AlSiGe2C3N (space group #6) | DFT (PBEsol) | directionally averaged hole effective mass (harmonic mean): 0.566 mₑ
CdSnP2 chalcopyrite | TASK | directionally averaged hole effective mass (harmonic mean): 0.222 mₑ
KTaO3 (space group #221) | vdW-DF3-opt1 (remark: doubtful) | directionally averaged hole effective mass (harmonic mean): 1.463 mₑ
CdHgZn2S4 (space group #121) | EV93 | directionally averaged hole effective mass (harmonic mean): 0.386 mₑ
In2AlGa2P4As (space group #8), +1.2% uniaxial deformation along [100] | DFT (r2SCAN) | directionally averaged hole effective mass (harmonic mean): 0.228 mₑ | strain-induced change in total energy: 1.246 meV atom⁻¹ | stress along the uniaxial loading direction (positive for tension): 1.490 GPa
SnAsSe (space group #52) | r²SCAN+rVV10 | directionally averaged hole effective mass (harmonic mean): 0.540 mₑ
Cs3Tl2GaO6 (space group #12), +1.5% equibiaxial strain in (010) | HLE16 (remark: doubtful) | directionally averaged hole effective mass (harmonic mean): 2.838 mₑ
Te4As3PO2 (space group Cm) | r²SCAN+D3(BJ) | directionally averaged hole effective mass (harmonic mean): 0.393 mₑ
Rb2CaMgSb2 (space group P-4m2), on the lattice of Rb2CaMgBi2 | DFT (r2SCAN) (remark: doubtful) | directionally averaged hole effective mass (harmonic mean): 0.908 mₑ
MgGeO3 (space group P4mm) | r²SCAN+rVV10 (remark: doubtful) | directionally averaged hole effective mass (harmonic mean): 1.157 mₑ
hexagonal WO3 (space group #191), +3.38% shear, axes [1-100] and [0001] | DFT (PBEsol) (remark: doubtful) | directionally averaged hole effective mass (harmonic mean): 1.861 mₑ
ZnLuAlSeTe3 (space group P1) | DFT (PBEsol) | directionally averaged hole effective mass (harmonic mean): 0.759 mₑ
C6H4ClNO2 (space group #2) | HSE06+D3 (remark: doubtful) | directionally averaged hole effective mass (harmonic mean): 4.460 mₑ
Ta4Os2NiPdSn4 (space group #82), +3% equibiaxial strain in (001) | hybrid DFT (HSE06) (remark: doubtful) | directionally averaged hole effective mass (harmonic mean): 0.992 mₑ
F (space group #61) | rVV10 (remark: doubtful) | directionally averaged hole effective mass (harmonic mean): 7.069 mₑ
In3GaAl2Sb6 (space group #21) | DFT (r2SCAN) | directionally averaged hole effective mass (harmonic mean): 0.093 mₑ
Li2MgSnSe4 (space group #82) | rSCAN | directionally averaged hole effective mass (harmonic mean): 0.601 mₑ
15R-ZnS, +3% equibiaxial strain in (0001) | DFT (r2SCAN) | directionally averaged hole effective mass (harmonic mean): 0.439 mₑ | strain-induced change in total energy: 16.71 meV atom⁻¹ | average of the two in-plane principal stresses (tension taken as positive): 4.439 GPa; vs observed: unstrained ZnS (phase not stated): hole mass = 0.59 m_e
NaNCO (space group #160) | OFR2 | directionally averaged hole effective mass (harmonic mean): 2.296 mₑ
CdGa4As4Se (space group #160) | DFT (PBEsol) (remark: doubtful: the gap is so narrow that the bands may be inverted) | directionally averaged hole effective mass (harmonic mean): 0.052 mₑ
La4Al3InO12 (space group #2) | DFT (r2SCAN) (remark: doubtful) | directionally averaged hole effective mass (harmonic mean): 2.278 mₑ
In2Al3P5 (space group #160), -2% equibiaxial strain in (0001) | TPSS | directionally averaged hole effective mass (harmonic mean): 0.334 mₑ
AgHF2 (space group #194), (0001)-plane biaxial strain: +2.4%, cell clamped out of plane | WC | directionally averaged hole effective mass (harmonic mean): 5.141 mₑ
SnO (space group #31), -1.5% equibiaxial strain in (100) | r²SCAN+rVV10 | directionally averaged hole effective mass (harmonic mean): 0.756 mₑ | strain-induced change in total energy: 1.743 meV atom⁻¹ | average of the two in-plane principal stresses (tension taken as positive): -0.656 GPa
Ga4P3Bi (space group #121) | HLE17 | directionally averaged hole effective mass (harmonic mean): 0.131 mₑ | median energy of optical excitations: 3.829 eV
LiBaSbICl5 (space group #1) | DFT (LDA) (remark: doubtful) | directionally averaged hole effective mass (harmonic mean): 1.715 mₑ
Ag2AlBSe4 (space group #82) | vdW-DF2 | directionally averaged hole effective mass (harmonic mean): 0.911 mₑ
SnGeSi4N8 (space group #6), -0.5% uniaxial deformation along [100] | GFN1-xTB (tight binding) | directionally averaged hole effective mass (harmonic mean): 2.452 mₑ | strain-induced change in total energy: 0.164 meV atom⁻¹ | stress along the uniaxial loading direction (positive for tension): -0.897 GPa
CH3SnNO (space group #62) | r²SCAN+D3(BJ) | directionally averaged hole effective mass (harmonic mean): 3.838 mₑ
Ca2Al2S5 (space group #164) | r²SCAN+D3(BJ) | directionally averaged hole effective mass (harmonic mean): 0.769 mₑ | modulus of rigidity (Hill average): 25.44 GPa | Young's modulus E in the Hill approximation: 64.82 GPa | elastic tensor component C11: 103.4 GPa | elastic tensor component C12: 39.40 GPa
half-Heusler TiNiGe, +2.4% uniaxial deformation along [111] | SCAN | directionally averaged hole effective mass (harmonic mean): 0.796 mₑ | strain-induced change in total energy: 6.389 meV atom⁻¹ | stress along the uniaxial loading direction (positive for tension): 5.812 GPa
C20H16Br2 (space group #2), +0.75% equibiaxial strain in (001) | HISS (remark: doubtful) | directionally averaged hole effective mass (harmonic mean): 5.553 mₑ